Formula; Symmetry; System; Method; Work function Φ [eV]
Fe2LaPN(100) surface; Cmcm, #63; 5.6 Å thick film; r²SCAN; 3.6
Au5Hf(100) surface; C2/m, #12; 13.2 Å thick film; BEEF-vdW; 5.2
AuPd5(010) surface; Cmmm, #65; 11.7 Å thick film; HSE; 5.1
Sc5In2Al; I4/mmm; (100) surface, 6.7 Å film; HISS; 3.4
NbAu2; P6/mmm; (11-20) surface, 11.6 Å film; BLYP; 4.8
AlCo2Ta2Sb(110) surface; I-42d, #122; 4.1 Å thick film; optPBE-vdW; 4.4
PtY3(001) surface; Pnma, #62; 16.1 Å thick film; GGA-PBEsol; 3.4
TaNb2O6; P42/mnm; (001) surface, 4.4 Å film; GGA-PBEsol; 3.1
Ta2MoMn; P4/mmm; (110) surface, 8.8 Å film; GGA-PBEsol; 4.7
Pd4NiIn5; P4/mmm; (101) surface, 12.6 Å film; HISS; 4.4
Al4PtCa(110) surface; Cmcm, #63; 4.0 Å thick film; r²SCAN+SOC; 3.8
Ti3SiC; -; (001) slab, approximately 12 Å thick, indexed in the unit cell of the ordered structure; r²SCAN; 4.0